H interstitial in amorphous In-Ga-Zn-O (In:Ga:Zn = 5:1:6), average of O sites with first-shell composition Ga1Zn3 | r²SCAN (remark: a learned potential made the glass; not checked against measurements) | energy relative to the average O site (charge +1) 0.25 eV
oxygen vacancy in 1:4:1 amorphous In-Ga-Zn oxide (In:Ga:Zn cation ratio), site-averaged, O coordination: 1 In + 1 Ga + 2 Zn | r²SCAN (remark: a learned potential made the glass; not checked against measurements) | energy relative to the average O site (charge +2) 0.00 eV
oxygen vacancy in amorphous In–Zn–O (In:Zn = 2:1), average of O sites with first-shell composition In3Zn1 | r²SCAN (remark: a learned potential made the glass; not checked against measurements) | energy relative to the average O site (charge +2) 0.02 eV
oxygen vacancy in amorphous Ga–Zn–O (Ga:Zn = 1:2), average for O sites with 4 Zn nearest neighbors | r²SCAN (remark: a learned potential made the glass; not checked against measurements) | energy relative to the average O site (charge +2) -0.29 eV
an O vacancy in amorphous InGaZnO4 of low density (5.53 g/cm³), mean over O sites bonded to 1 Ga + 2 Zn | r²SCAN (remark: a learned potential made the glass; not checked against measurements) | energy relative to the average O site (charge +2) -0.12 eV
interstitial H in amorphous In-Ga oxide (In:Ga = 1:5), mean over O sites bonded to 2 Ga | r²SCAN (remark: a learned potential made the glass; not checked against measurements) | energy relative to the average O site (charge +1) -0.58 eV
interstitial H in amorphous In-Ga-Zn oxide (In:Ga:Zn = 2:2:1), mean over O sites bonded to 3 In + 1 Zn | r²SCAN (remark: a learned potential made the glass; not checked against measurements) | energy relative to the average O site (charge +1) -0.01 eV
interstitial H in amorphous Ga-Zn oxide (Ga:Zn = 1:1), mean over O sites bonded to 2 Ga + 2 Zn | r²SCAN (remark: a learned potential made the glass; not checked against measurements) | energy relative to the average O site (charge +1) 0.17 eV
interstitial H in amorphous Ga-Zn-O with an Ga/Zn atomic ratio of 1/5, average of O sites with first-shell composition Ga1Zn3 | r²SCAN (remark: a learned potential made the glass; not checked against measurements) | energy relative to the average O site (charge +1) 0.16 eV
oxygen vacancy in 1:3:6 amorphous In-Ga-Zn oxide (In:Ga:Zn cation ratio), average of O sites with first-shell composition Ga2Zn2 | r²SCAN (remark: a learned potential made the glass; not checked against measurements) | energy relative to the average O site (charge +2) 0.25 eV
an O vacancy in amorphous In-Ga-Zn oxide (In:Ga:Zn = 5:1:3), mean over O sites bonded to 2 In + 1 Zn | r²SCAN (remark: a learned potential made the glass; not checked against measurements) | energy relative to the average O site (charge +2) -0.27 eV
H interstitial in amorphous In-Ga-Zn-O (In:Ga:Zn = 1:1:4), average of O sites with first-shell composition In2Zn2 | r²SCAN (remark: a learned potential made the glass; not checked against measurements) | energy relative to the average O site (charge +1) 0.00 eV
oxygen vacancy in 1:1:2 amorphous In-Ga-Zn oxide (In:Ga:Zn cation ratio), average of O sites with first-shell composition Ga2Zn2 | r²SCAN (remark: a learned potential made the glass; not checked against measurements) | energy relative to the average O site (charge +2) 0.30 eV
H interstitial in amorphous In-Ga-Zn-O (In:Ga:Zn = 10:1:1), average for O sites with 4 In nearest neighbors | r²SCAN (remark: a learned potential made the glass; not checked against measurements) | energy relative to the average O site (charge +1) 0.08 eV
O vacancy in a-Ga2O3, average for O sites with 2 Ga nearest neighbors | r²SCAN (remark: a learned potential made the glass; not checked against measurements) | energy relative to the average O site (charge +2) -0.22 eV
interstitial H in amorphous In-Ga-Zn oxide (In:Ga:Zn = 1:2:1), mean over O sites bonded to 1 In + 2 Ga | r²SCAN (remark: a learned potential made the glass; not checked against measurements) | energy relative to the average O site (charge +1) 0.01 eV
interstitial H in amorphous Ga-Zn-O with an Ga/Zn atomic ratio of 2/1, average of O sites with first-shell composition Ga2Zn2 | r²SCAN (remark: a learned potential made the glass; not checked against measurements) | energy relative to the average O site (charge +1) 0.11 eV
an O vacancy in amorphous In-Ga-Zn oxide (In:Ga:Zn = 2:1:2), mean over O sites bonded to 2 In + 1 Ga | r²SCAN (remark: a learned potential made the glass; not checked against measurements) | energy relative to the average O site (charge +2) 0.02 eV
oxygen vacancy in amorphous Ga–Zn–O (Ga:Zn = 5:1), average for O sites with 2 Ga nearest neighbors | r²SCAN (remark: a learned potential made the glass; not checked against measurements) | energy relative to the average O site (charge +2) -0.10 eV
interstitial H in amorphous In-Zn-O with an In/Zn atomic ratio of 1/2, average for O sites with 4 In nearest neighbors | r²SCAN (remark: a learned potential made the glass; not checked against measurements) | energy relative to the average O site (charge +1) 0.18 eV
H interstitial in amorphous In-Ga-Zn-O (In:Ga:Zn = 3:1:2), site-averaged, O coordination: 1 In + 1 Ga + 1 Zn | r²SCAN (remark: a learned potential made the glass; not checked against measurements) | energy relative to the average O site (charge +1) -0.15 eV
interstitial H in amorphous In-Ga-Zn oxide (In:Ga:Zn = 1:3:2), mean over O sites bonded to 3 Ga + 1 Zn | r²SCAN (remark: a learned potential made the glass; not checked against measurements) | energy relative to the average O site (charge +1) 0.34 eV
oxygen vacancy in amorphous In–Zn–O (In:Zn = 1:5), average for O sites with 4 Zn nearest neighbors | r²SCAN (remark: a learned potential made the glass; not checked against measurements) | energy relative to the average O site (charge +2) -0.04 eV
interstitial H in amorphous In2O3, mean over O sites bonded to 3 In | r²SCAN (remark: a learned potential made the glass; not checked against measurements) | energy relative to the average O site (charge +1) -0.30 eV